Y2PdAs2(11-20) (No. 186), d_slab = 4.2 Å | HISS | computed smallest direct gap 1.534 eV